Simulation summary

Q: What does DFT-PBEsol give for monoclinic Sr₂ZrSnO₆ (C2/m, #12)?
A: The energy of mixing from SrSnO3 and SrZrO3 in the Imma structure is -17.67 meV/atom.